At the r2SCAN+D3(BJ) level, HfZr₂S₂Te₃Se [Cm] shows a formation energy of -1.39 eV per atom.
According to r²SCAN, the (100) surface of Pt2GeSi2 [P21/m] (11.9 Å film) has a surface energy of 1.00 J/m².